[PET-OMat-S (machine-learned potential)] Mg6Sn5Bi [Immm]: E_f = -0.11 eV per atom
[PET-OMat-S (machine-learned potential)] ZrNiBi [F-43m]: E_f = -0.31 eV per atom
[revTPSS] PtMo3Se2S2Te4 [Cm] (remark: doubtful: it includes the strain energy of another functional's geometry): E_f = -0.42 eV per atom
[vdW-DF2] cubic diindium trioxide (remark: doubtful: it includes the strain energy of another functional's geometry): E_f = -1.70 eV per atom; vs lab value: formation enthalpy -930.9 kJ/mol (298 K)
[PET-OMat-S (machine-learned potential)] AlCo2 [Cmmm]: E_f = -0.33 eV per atom
[PET-OMAD-S (machine-learned potential)] Zn3La2Mg3 [R3m]: E_f = -0.20 eV per atom
[PET-OMat-S (machine-learned potential)] Bi3Ca2 [C2/m]: E_f = -0.60 eV per atom
[r²SCAN] NiPt4V5 [P4/mmm]: E_f = -0.51 eV per atom
[rSCAN] Sr3Mg2Cu2As4 [P-3m1] (remark: doubtful: it includes the strain energy of another functional's geometry): E_f = -1.03 eV per atom
[LDA] Sn3Pd5Cu3 [Cm] (remark: doubtful: it includes the strain energy of another functional's geometry): E_f = -0.29 eV per atom
[GGA-PBEsol] Ag2H2F5 [Immm]: E_f = -1.28 eV per atom
[PET-OMat-S (machine-learned potential)] CoMnBaP2 [I-4m2]: E_f = -0.85 eV per atom